intermetallic Sc₄PdAu₃Ag₄ (Imm2); LAK (remark: doubtful: it includes the strain energy of another functional's geometry); energy of mixing from ScAuAg and ScPdAg in the I4mm structure -3.573 meV/atom